First-principles data

formula; symmetry; method; result
monoclinic Ga2Zn5Ag4; P2/m; r²SCAN; "zz component of the Ga electric-field-gradient tensor in its principal axis system 4.82 ×10²¹ V/m²; electric field gradient asymmetry η at the gallium nucleus 0.54; magnitude of C_Q(Ga) 19.9 MHz; highest-frequency Ga NQR line 10.4 MHz"
monoclinic ZrThBa2S6; P21/c; r²SCAN+rVV10; "energy above the ground-state hull 35 meV/atom; cohesive energy per atom 5.79 eV per atom; mass per unit volume 4.82 g/cm3; heat of formation with spin-orbit effects included -2.263 eV per atom"
tetragonal Ir2RhTi; P4/mmm; r²SCAN; K_0 297 GPa
hexagonal Zr4Y3; P63/m; r²SCAN; "4d-projected local density of states at the Fermi level per eV per yttrium atom 1.29; 4d-projected local density of states at the Fermi level per eV per zirconium atom 1.22"